Crystal & Symmetry & Case & Method & Nearest H–Ta separation [angstrom] & Distance from H to the nearest ideal N lattice site (vacant) [angstrom] \\
\hline
Ta4N3 & I4/mmm, no. 139 & one H atom captured by the N monovacancy, lowest-energy N site, H coordinated to 6 Ta & r²SCAN & 2.07 & 0.00 \\